According to r2SCAN+rVV10, TiNaRbO₃ in No. 63 has an atomic volume of 14.7 Å^3/atom.
At the r2SCAN+rVV10 level, AgLiF₃ in No. 9 shows an atomic volume of 12.0 Å^3/atom.